| crystal | symmetry | method | phonon energy at 50% accumulation of the 77 K electrical resistivity [meV] |
|---|---|---|---|
| Sr2Pd6As3 | P-62m | DFT (r2SCAN) | 10 |